Simulation summary

| Crystal | Symmetry | Functional | Remark | Result |
|---|---|---|---|---|
| InAl3N2As2 | Cmm2 | PET-OMAD-S (machine-learned potential) | doubtful: it relaxed to a cell whose proportions differ from the given one's by over 8% | isotropic shear modulus μ (Hill approximation) 44.77 GPa; Young's modulus (Voigt–Reuss–Hill average) 117.0 GPa; Poisson's ratio (Voigt–Reuss–Hill average) 0.306; longitudinal sound speed in the polycrystalline material 5.913 km/s; S-wave velocity of the polycrystalline material 3.124 km/s; elastic-constant Debye temperature T_D 405.1 K |
| MnPd3PtNi3 | P-4m2 | PET-OMat-S (machine-learned potential) | - | isotropic shear modulus μ (Hill approximation) 62.52 GPa; Young's modulus (Voigt–Reuss–Hill average) 166.8 GPa; elastic stiffness c11 217.5 GPa; elastic stiffness c12 154.3 GPa; elastic stiffness c13 138.4 GPa; elastic stiffness c33 213.2 GPa |
| Zn2SnSiO6 | R3 | rigid-ion Morse (force field) | - | isotropic shear modulus μ (Hill approximation) 95.93 GPa; Young's modulus (Voigt–Reuss–Hill average) 250.9 GPa; elastic stiffness c11 372.5 GPa; elastic stiffness c12 146.9 GPa; elastic stiffness c13 135.5 GPa; elastic stiffness c33 378.9 GPa |
| Li2Cd2PSb | R3m | r²SCAN | - | isotropic shear modulus μ (Hill approximation) 30.40 GPa; Young's modulus (Voigt–Reuss–Hill average) 75.66 GPa; elastic stiffness c11 88.93 GPa; elastic stiffness c12 30.83 GPa; elastic stiffness c13 26.14 GPa; elastic stiffness c33 100.4 GPa |
| SrTlO6Br | P312 | optB88-vdW | - | isotropic shear modulus μ (Hill approximation) 27.66 GPa; Young's modulus (Voigt–Reuss–Hill average) 74.14 GPa; elastic stiffness c11 147.7 GPa; elastic stiffness c12 94.75 GPa; elastic stiffness c13 44.22 GPa |
| Co3AgAl3 | I4mm | PET-OMat-S (machine-learned potential) | - | isotropic shear modulus μ (Hill approximation) 21.31 GPa; Young's modulus (Voigt–Reuss–Hill average) 59.93 GPa; elastic stiffness c11 163.2 GPa; elastic stiffness c12 73.51 GPa; elastic stiffness c13 85.77 GPa; elastic stiffness c33 139.3 GPa |
| RbYBiH | R3m | PBEsol | - | isotropic shear modulus μ (Hill approximation) 5.97 GPa; Young's modulus (Voigt–Reuss–Hill average) 15.99 GPa; elastic stiffness c11 25.48 GPa; elastic stiffness c12 15.65 GPa; elastic stiffness c13 10.48 GPa |
| Cu4As6N12O | I-43m | MACE-MPA-0 (machine-learned potential) | - | isotropic shear modulus μ (Hill approximation) 28.18 GPa; Young's modulus (Voigt–Reuss–Hill average) 77.07 GPa; elastic stiffness c11 122.5 GPa; elastic stiffness c12 84.15 GPa; elastic stiffness c44 36.46 GPa; Poisson's ratio (Voigt–Reuss–Hill average) 0.367 |